Simulation summary

PBEsol gives NbCo₆Ti₅ (space group Cmmm) a formation energy from the elements of -0.34 eV/atom.
DD-r2SCANH gives C₉H₃Cl₂NO₂S (space group C2/c) (at 4.5 GPa) a calculated smallest direct gap of 4.653 eV.
r2SCAN gives Sn₂Ge₂Pb₃ (space group R3m) a formation energy from the elements of 0.16 eV/atom.
PBEsol predicts that In₈As₃Sb₅ (space group C222) has a volume of 25.0 Å^3/atom.
BEEF-vdW predicts that Ag₃Mn₃VS₈ (space group R3̄m) (+1.5% biaxial strain in the (0001) plane, other dimensions held) has an electronic DOS in a window of about ±0.4 eV centered on the Fermi energy of 0.478 states/eV per atom, a spin polarization ratio near the Fermi energy of 44.82 % and a highest spin magnetic moment among all atomic sites of 3.551 Bohr magnetons.
PET-OMat-S (machine-learned potential) predicts that MnGaSbS (space group R3m) (remark: not the ground state) has a wavenumber of the lowest-lying optical phonon at the Brillouin zone centre (negative if imaginary) of 48.67 cm⁻¹.
MACE-MPA-0 (machine-learned potential) predicts that Ba₂ZrPdO₆ (space group Fm3̄m) has a formation energy from the elements of -2.45 eV/atom.
r2SCAN predicts that LaGaTeSe (space group Pm) has a directional harmonic mean hole mass ⟨1/mh*⟩⁻¹ of 0.458 m_e.
MACE-MPA-0 (machine-learned potential) gives Zr₃TiCo₄Ge₄ (space group Pm) (+1.6% uniaxial strain along [100]) a ΔE vs. the undeformed cell of 2.084 meV atom⁻¹ and a longitudinal stress in uniaxial tension (+) or compression (−) of 2.706 GPa.
LDA gives Tl2TaSCl5 (space group I4mm) (remark: doubtful: it includes the strain energy of another functional's geometry) a formation energy from the elements of -1.23 eV/atom.
r2SCAN predicts that Cs₄Pd₂Te₃Se (space group C2/m) (Cm order with 0% unlike pairs) has a volume of 37.0 Å^3/atom.
PBEsol gives Ni₄In₃Sn₃ (space group P3m1) a formation energy from the elements of -0.18 eV/atom.
r2SCAN predicts that GdRhGa (space group P-62m) (on the lattice of LaRhGa) has a net spin moment of 2.43 μB per atom.
HSEsol gives scheelite ZrGeO₄ (-0.5% biaxial strain in the (001) plane) a calculated band gap Eg of 5.73 eV.
r2SCAN gives Ga₂NAs (space group R3m) (-0.8% biaxial strain in the (0001) plane) a volume of 16.6 Å^3/atom.
PBEsol predicts that Y₂SiCrO₈ (space group I4̄) (at 4 GPa) has a calculated smallest direct gap of 1.006 eV.